Simulation summary

LaRh₂ (111)/Sr₃P₂O₈ (0001) | r2SCAN+rVV10 | shortest interatomic distance across the interface 2.70 Å | interface dipole 1.80 eV
ZrGeO₄ (103)/RuAl₂ (111) | r2SCAN+rVV10 | work of separation per unit area 3.24 J/m2 | shortest interatomic distance across the interface 1.82 Å | interface dipole 0.884 eV
F-43m InP(110) on P-3m1 Mg3Nb6O11(01-12) | r2SCAN+rVV10 with HSE06 band edges | barrier height for holes going from InP to Mg₃Nb₆O₁₁ -0.808 eV | barrier height for electrons going from Mg₃Nb₆O₁₁ to InP -0.608 eV
P31c Si3N4(10-10) on Fm-3m CaF2(110) | r2SCAN+rVV10 | work of separation per unit area 1.81 J/m2 | shortest interatomic distance across the interface 1.62 Å | interface dipole 1.44 eV